Computed values

a-InGaZnO₄ (cooling rate 3 K/ps), O atom (of those within 4 Å) whose 1s level changes most at an O vacancy (charge 0) | r²SCAN with a full core hole (remark: such values missed their lab check; a learned potential made the glass; some sites include a lasting rearrangement of the glass) | shift of the onset of the O K-edge absorption (relative to the same atom without the defect, mean over 16 sites): -0.34 eV | shift of the onset of the O K-edge absorption (relative to the same atom without the defect, lowest of 16 sites): -0.85 eV | shift of the onset of the O K-edge absorption (relative to the same atom without the defect, highest of 16 sites): 0.20 eV | scatter (1σ) of the shift of the onset of the O K-edge absorption (over 16 sites): 0.29 eV | shift of the onset of the O K-edge absorption (relative to the same atom without the defect, mean over the 3 sites where it's bonded to 2 Ga and 2 Zn): -0.19 eV | shift of the onset of the O K-edge absorption (relative to the same atom without the defect, mean over the 5 sites where it's bonded to 1 In, 1 Ga and 1 Zn): -0.46 eV
α-cristobalite SiO₂(101) with 4.9 Q³ silanols per nm², ordered monolayer of the silanetriol C10H7F17O3Si (O-H* + R-Si(OH)3 → O-Si(OH)2R* + H2O, R = 1H,1H,2H,2H-perfluorodecyl), 2.45 molecules/nm², 1 per cell | rev-vdW-DF2 (remark: not checked against measurements; the silanes aren't cross-linked) | reaction energy per molecule (from the uncoated surface and the gas, negative if favourable): -1.31 eV | reaction energy per area (from the uncoated surface and the gas, negative if favourable): -3.2 eV/nm²